DFT results

RPBE ΔSCF on r2SCAN+rVV10 geometries predicts that a Cl atom (bonded to 3 Mo of the surface; one of 2 alike) of the adsorbed product of the step WCl4* → WCl3* + Cl* (earlier: WCl5 dissociates at its bond to Cl) on clean (110) surface of molybdenum (surface coverage 0.89 nm⁻²) (remark: its lab check passed, but had no case like this; the product may have lower forms) has a core-level Cl 2p3/2 binding energy (from the Fermi level, calibrated to one measured line) of 199.32 eV.
r2SCAN+rVV10 predicts that bis(diethylamino)silane adsorbed on amorphous SiO₂ surface with an OH density of 4.1 nm⁻² (1.45 nm² periodic slab model) (remark: one patch of a glass that a learned potential made; the reference surface relaxed to a lower form; the slab has a lower form) has a change in the cell's dipole moment on adsorption (positive if its positive end points outward) of 0.10 e Å, a zero-point correction to the adsorption energy of 0.05 eV and a harmonic entropy of adsorption (250 °C, 1 bar) of -221 J/(mol K).
HSE06 predicts that a missing Si atom close to the HfO₂/Si(001) heterointerface (site coordinated to 4 Si in the Si layer, 3.1 Å below its upper (001) interface with HfO₂ (interface 1)) (remark: one site in one model; includes a wider rearrangement of the stack; the carrier is trapped on other atoms nearby; not converged with the cell's size; this method missed its lab check) has an effective correlation energy U (charge +1) of 0.07 eV.
harmonic transition-state theory on rev-vdW-DF2 gives the reaction MoN(CO)3* → Mo(CO)3* + N* on Mo/N-terminated β-Mo2N(001) (remark: this method missed its lab check on barriers) a log10 of the forward rate constant in s⁻¹ (200 °C) of 8.4, a log10 of the forward rate constant in s⁻¹ (300 °C) of 9.3, a log10 of the forward rate constant in s⁻¹ (400 °C) of 9.9 and a log10 of the backward rate constant in s⁻¹ (300 °C, per site at unit coverages) of 7.5.
RPA+rSE@PBEsol//r2SCAN+rVV10 gives EtOH adsorbed on hydroxylated monoclinic HfO2(-111), with 2.3 terminal OH and 2.3 bridging OH per nm² (coverage 0.76 per nm², intact) (remark: not checked against measurements) an adsorption energy (negative if bound) of -1.49 eV.
ωB97X-D3(BJ) predicts that the gas-phase reaction SiCl(CH3)3 + Si(OH)2(OSiH3)2 → Si(CH3)3(OSi(OH)(OSiH3)2) + HCl (second reactant: a molecular model of a geminal silanol; surface modeled: silica) has a Si-Cl distance (reacting bond in the first reactant) of 2.08 Å, a Si-Cl Mayer bond order (reacting bond in the first reactant) of 1.09, a Hirshfeld charge on the Si in the first reactant of 0.39 e, a H-O distance (reacting bond in the second reactant) of 0.96 Å and a H-O Mayer bond order (reacting bond in the second reactant) of 0.93.
r²SCAN predicts that a vacancy–zirconium defect pair (V_N–Zr_Al) in w-AlN (ground-state structure at each charge state q) (remark: not checked against measurements) has a lowest principal value of the elastic dipole (positive if it expands the crystal) (charge +1, Fermi level at the valence band top) of 3.4 eV, a middle principal value of the elastic dipole (positive if it expands the crystal) (charge +1, Fermi level at the valence band top) of 6.7 eV and a highest principal value of the elastic dipole (positive if it expands the crystal) (charge +1, Fermi level at the valence band top) of 12.4 eV.
r2SCAN + dilute-defect thermodynamics with r2SCAN vibrations predicts that a native silicon interstitial in hexagonal NbSi₂ (space group No. 180) (non-split, open-site interstitial, lowest E_f of those found) (remark: not checked against measurements) has a log10 of the equilibrium concentration per lattice site at 400 °C (stoichiometric crystal) of -22.4, a log10 of the equilibrium concentration per lattice site at 400 °C (0.2 at.% excess Nb) of -29.7 and a log10 of the equilibrium concentration per lattice site at 400 °C (0.2 at.% excess Si) of -15.6.
r2SCAN+rVV10 gives Hf₀.₅Zr₀.₅O₂ with the antipolar Pbca structure (polar-phase (111) in-plane lattice, ε∥ = +2%, this phase in its lowest-energy epitaxial orientation, single quasirandom Hf₁₆Zr₁₆O₆₄ supercell) a volume per cation site of 34.13 Å³ and a mean in-plane stress (positive if tensile) of 8.4 GPa.
RPBE//rev-vdW-DF2 gives Ir(CH3C(O)CC(CH3)O)(acac)2 adsorbed on Ir(111) (acac: acetylacetonate) (remark: the same calculation in rev-vdW-DF2 missed its lab check) a formation energy (against Ir(s), CH4(g), H2O(g) and H2(g)) of 22.19 eV.
r²SCAN predicts that an In atom (with a share of the trapped electrons; neighbours O at 2.16, 2.18, 2.35, 2.46 and 2.47 Å; nearest metal In at 2.81 Å; 4.37 Å from the defect) at interstitial H (charge -1; as a hydroxyl; nearest metals Ga at 2.3 Å, In at 2.4 Å, Zn at 2.7 Å, In at 2.7 Å and Zn at 2.8 Å) in amorphous multicomponent oxide with In, Ga and Zn cations in a mole ratio of 2:1:2 (remark: a learned potential made the glass; it may ionize in a larger cell; metals trap two of the electrons, and in HSE06 such forms are almost never as stable as charge +1) has a gain of s electrons in the atom's sphere (relative to the same atom without the defect) of 0.16.
optB88-vdW//rev-vdW-DF2 gives the reaction OH* → H* + O* on Si-terminated tetragonal MoSi2(112) precovered with 7.3 O per nm² (periodic surface cell of 1.24 square nanometres) (remark: not checked against measurements; the surface itself rearranges; the layer rearranges into a lower form than its reference; the layer has a lower arrangement that the search missed; may include a further rebuilding of the surface) a reaction energy (each species adsorbed separately) of -1.20 eV.